DFT results

Crystal, Space group, Case, Method, Remark, Result
Ga15In16Ge2P31, R3m, -, r²SCANh, -, volume 23.0 Å³/atom
CuHg2Te2I, Cmc21, interstitial H, "r²SCAN+rVV10, against HSE06's band edges", -, "defect's donor level, below the conduction-band bottom 0.29 eV; defect's acceptor level, above the valence-band top 0.71 eV; defect's deepest level, from the nearer band edge 0.29 eV; formation energy of interstitial H⁺ at the valence-band top 1.17 eV"
Ti3TaO3N, Amm2, (210) surface, DFT-r2SCAN, -, surface energy 1.99 J/m2
SnZnF4, C2/c, -, DFT-r2SCAN, -, net magnetic moment 0.00 μB/atom
Pt2Y4N, P4/mmm, He interstitial (He_i), DFT-r2SCAN, in a cell of 14 atoms, binding energy of one added He atom -1.45 eV; volume that one added He atom takes up 5.4 Å³
Pd3PtInAl, Pmn21, (010) surface, r²SCAN+rVV10, -, surface energy 1.79 J/m2
PbPd6Mn3, P4/mmm, (001) face, DFT-r2SCAN, "on the Pd side of (001), with the saddle 0.41 eV below the gas", barrier to splitting gaseous H2S in r2SCAN 0.00 eV
Sc3LuO6, R3, -, DFT-r2SCAN, -, density 5.56 g/cm³; energy above competing phases 43 meV/atom; cohesive energy 7.16 eV/atom
ZrTe (zirconium monotelluride), P4/nmm, -, DFT-r2SCAN, -, net magnetic moment 0.00 μB/atom
TlIn3O8H5F, Pmn21, -, HSE06+D3, -, theoretical band gap 2.32 eV
Al3La2Si3, P3m1, -, DFT-r2SCAN, -, density 4.12 g/cm³; energy above competing phases 1 meV/atom; cohesive energy 4.65 eV/atom; states at Fermi level 0.21 per eV per atom
Al4CaSrTe8, P422, -, r²SCAN+rVV10, -, formation energy -0.94 eV/atom